Simulation summary

Q: What does LDA on r2SCAN+rVV10 geometries give for a freestanding (101)-oriented tetragonal HfO2 (P42/nmc) thin film with a thickness of 5 cation layers (indexing cell: 3.6 × 3.6 × 5.2 Å, surface substitution: O → 2 F, count on each face: 4 per 45 Å² cell) (remark: not checked against measurements; the bare film is only metastable; it may have no barrier to the lower form; only metastable)?
A: The energy change from the bare film (per O replaced by 2 F, taking up HF and giving off H2O, negative if favorable) is -1.782 eV.